- ScMg5Au6 [Immm]: DFT (r2SCAN) compression modulus 94 GPa
- ThIr5 [P6/mmm]: DFT (r2SCAN) compression modulus 265 GPa
- Rh3P2 [P-4m2]: DFT (r2SCAN) compression modulus 222 GPa
- Ti3WMo2B4 [Amm2]: DFT (r2SCAN) compression modulus 259 GPa
- Sc3PdSi3 [C2/m]: DFT (r2SCAN) compression modulus 117 GPa
- Ta2VO6 [P-31m]: r2SCAN+U compression modulus 141 GPa
- CdBeS2 [Pmc21]: DFT (r2SCAN) compression modulus 75 GPa
- La3Y2Ga3O12 [Ia-3d]: DFT (r2SCAN) compression modulus 141 GPa
- LaPd2AsP [P4/nmm]: DFT (r2SCAN) compression modulus 124 GPa
- C8H9NOS [P-1]: r2SCAN+rVV10 compression modulus 12 GPa
- Ni2PtAl3 [P-3m1]: DFT (r2SCAN) compression modulus 185 GPa
- Dy5S7 [C2/m]: DFT (r2SCAN) compression modulus 85 GPa
- Ca3Ni4P4 [Immm]: DFT (r2SCAN) compression modulus 109 GPa
- Mg4Ag5In [P4/mmm]: DFT (r2SCAN) compression modulus 71 GPa
- HfNi4As2 [P42/mnm]: DFT (r2SCAN) compression modulus 191 GPa
- Mg2Pt2Zn [Immm]: DFT (r2SCAN) compression modulus 115 GPa